When the dissociation of adsorbed CH₃CH₂CH into adsorbed CH₃CH₂C and H on Si/Ti-terminated C54 TiSi₂(131) (a < b < c setting) is calculated with RPBE//rev-vdW-DF2, the ETS − EIS, with the adsorbed reactant as initial state is 0.88 eV.

When the reaction BH2OH* → BH2* + OH* on Ru(0001) is calculated with optB88-vdW//rev-vdW-DF2 (remark: the same calculation in rev-vdW-DF2 missed its lab check), the ETS − EIS, with the adsorbed reactant as initial state is 1.30 eV and the saddle-point energy with respect to the gaseous reactant is -0.62 eV.

When the reaction Ni(CH2CHCH2)(Cp)* → Ni(CH2CHCH2)* + (Cp)* on Ni/Si-terminated NiSi(111) precovered with 2.6 Si per nm² (1.16 nm² cell) is calculated with r2SCAN+rVV10//rev-vdW-DF2 (remark: the same calculation in rev-vdW-DF2 missed its lab check on clean surfaces' barriers; DFT didn't follow the whole path), the ETS − EIS, with the adsorbed reactant as initial state is 0.98 eV and the saddle-point energy with respect to the gaseous reactant is -0.90 eV.

We ran optB88-vdW//rev-vdW-DF2 on the reaction Al(CH3CH(CH2)CH3)2Cl* → Al(CH3CH(CH2)CH3)Cl* + CH3CH(CH2)CH3* on Al/Rh-terminated RhAl(110) (remark: the same calculation in rev-vdW-DF2 missed its lab check; an adsorbate has partly split) and found that its ETS − EIS, with the adsorbed reactant as initial state is 0.51 eV.

We ran r2SCAN+rVV10//rev-vdW-DF2 on the reaction IrO(Cp)* → Ir(Cp)* + O* on Ir(111) (remark: the same calculation in rev-vdW-DF2 missed its lab check; the barrier may be far too high, as the path may not begin at the reactant's lowest pose) and found that its ETS − EIS, with the adsorbed reactant as initial state is 0.61 eV.

We ran RPBE//rev-vdW-DF2 on the reaction CH3C(CH2)CH2* → tmm* + H* on Si-terminated tetragonal MoSi2(112) (tmm: trimethylenemethane) and found that its ETS − EIS, with the adsorbed reactant as initial state is 0.86 eV.

We ran RPBE//rev-vdW-DF2 on SiF(ads) → F(ads) + Si(ads) on δ-Ni₂Si(100) (Ni-terminated, cell axes b < a < c) and found that its ETS − EIS, with the adsorbed reactant as initial state is 1.34 eV.

When the reaction Ni(EtCp)* → Ni* + (EtCp)* on Al/Ni-terminated NiAl(110) is calculated with r2SCAN+rVV10//rev-vdW-DF2 (remark: the same calculation in rev-vdW-DF2 missed its lab check), the ETS − EIS, with the adsorbed reactant as initial state is 1.96 eV.

When surface decomposition of MoOI₃* to MoOI₂* + I* on the Si termination of Mo₃Si(110) is calculated with rev-vdW-DF2 (remark: this method missed its lab check), the ETS − EIS, with the adsorbed reactant as initial state is 0.23 eV.

When the reaction cyclo[C(CHCH3)CHCHCHCH]* → cyclo[C(CHCH2)CHCHCHCH]* + H* on Ni(111) is calculated with optB88-vdW//rev-vdW-DF2 (remark: the same calculation in rev-vdW-DF2 missed its lab check), the ETS − EIS, with the adsorbed reactant as initial state is 0.68 eV and the saddle-point energy with respect to the gaseous reactant is -2.02 eV.

When the elementary step AlH(CH₃)₂Br* → AlH(CH₃)Br* + CH₃* on Al₃Sc(111) with mixed Al/Sc termination is calculated with RPBE//rev-vdW-DF2 (remark: only an estimate, as no saddle converged; further bonds break past the saddle), the ETS − EIS, with the adsorbed reactant as initial state is 1.08 eV.

We ran RPBE//rev-vdW-DF2 on the reaction CH3NHCH* → CH3NHC* + H* on W(110) and found that its ETS − EIS, with the adsorbed reactant as initial state is 0.30 eV.

We ran RPBE//rev-vdW-DF2 on the reaction Mo(NH2)Cl* → Mo(NH2)* + Cl* on Mo/N-terminated β-Mo2N(001) (remark: the program warned about an electronic state; the top lies below the separated reactants or products) and found that its ETS − EIS, with the adsorbed reactant as initial state is 0.83 eV.

When the Mo(111)-mediated conversion of the SiOC(CH₃)(CHC(CH₃)(O)) adsorbate to acetylacetonate and Si adspecies (acac: acetylacetonate) is calculated with RPBE//rev-vdW-DF2 (remark: the barrier may be too low, as DFT didn't follow the whole path), the ETS − EIS, with the adsorbed reactant as initial state is 0.27 eV.

When the reaction CH2NH2* → CH2* + NH2* on Si-terminated NbSi2(10-12) is calculated with r2SCAN+rVV10//rev-vdW-DF2 (remark: the same calculation in rev-vdW-DF2 missed its lab check), the ETS − EIS, with the adsorbed reactant as initial state is 1.32 eV.

We ran r2SCAN+rVV10//rev-vdW-DF2 on the reaction BH3* → BH2* + H* on Rh(111) precovered with 7.0 Cl per nm² (1.01 nm² cell) (remark: the same calculation in rev-vdW-DF2 missed its lab check on clean surfaces' barriers; the slab's lower magnetic state isn't used) and found that its ETS − EIS, with the adsorbed reactant as initial state is 0.05 eV, its reverse barrier referenced to the products adsorbed separately is 0.44 eV and its transition-state destabilisation relative to the clean surface, both energies referenced to the gas (positive = less stable) is 1.35 eV.

We ran r2SCAN+rVV10//rev-vdW-DF2 on the conversion of Ta(CH₃CH(CH₂)CH₃)I4 to Ta(CH₃C(CH₂)CH₃)I4 + H (all species adsorbed) on the Al termination of Al₃Ta(110) (remark: the same calculation in rev-vdW-DF2 missed its lab check) and found that its ETS − EIS, with the adsorbed reactant as initial state is 1.28 eV.

We ran r2SCAN+rVV10//rev-vdW-DF2 on the reaction acac* → CH3C(CH)O* + CH3CO* on Si-terminated CoSi2(111) (acac: acetylacetonate) (remark: the same calculation in rev-vdW-DF2 missed its lab check) and found that its ETS − EIS, with the adsorbed reactant as initial state is 0.60 eV.

When the reaction SiN* → N* + Si* on Al/Co-terminated CoAl(110) is calculated with optB88-vdW//rev-vdW-DF2 (remark: the same calculation in rev-vdW-DF2 missed its lab check), the ETS − EIS, with the adsorbed reactant as initial state is 0.75 eV.

We ran rev-vdW-DF2 on IrF₂* → IrF* + F* on Al/Ir-terminated IrAl(110) (remark: this method missed its lab check; the surface itself rearranges) and found that its ETS − EIS, with the adsorbed reactant as initial state is 0.52 eV.

We ran rev-vdW-DF2 on the reaction CH3I* → CH3* + I* on Si-terminated IrSi(011) (axes b < a < c) (remark: this method missed its lab check) and found that its ETS − EIS, with the adsorbed reactant as initial state is 0.53 eV and its saddle-point energy with respect to the gaseous reactant is -0.11 eV.

When the reaction HMe-amd* → Me-amd* + H* on Co/Si-terminated CoSi(100) (HMe-amd: N,N'-dimethylacetamidine, Me-amd: N,N'-dimethylacetamidinate) is calculated with RPBE//rev-vdW-DF2, the ETS − EIS, with the adsorbed reactant as initial state is 0.45 eV and the saddle-point energy with respect to the gaseous reactant is 0.06 eV.

When the reaction CH2C* → CHC* + H* on Cu(111) is calculated with optB88-vdW//rev-vdW-DF2 (remark: the same calculation in rev-vdW-DF2 missed its lab check), the ETS − EIS, with the adsorbed reactant as initial state is 1.27 eV.

When the reaction SiH3CH3* → SiH2CH3* + H* on Si-terminated ZrSi2(021) (axes c < a < b) is calculated with RPBE//rev-vdW-DF2 (remark: DFT didn't follow the whole path; the reactant is unbound in this method, so this means little), the ETS − EIS, with the adsorbed reactant as initial state is 0.31 eV.